When a (100) slab of yttrium scandium indium nitride (Y2ScInN4) in I-4m2 (7.2 Å slab) is calculated with r²SCAN, the electron affinity is 2.24 eV.